First-principles data

MnFeCo3PtNi2 (space group P2/m) | AM05 (remark: doubtful: it includes the strain energy of another functional's geometry) | energy of mixing ΔE_mix (reference states: Fe2Co3PtNi2 and Mn2Co3PtNi2, both in space group Cmmm) 3.156 meV per atom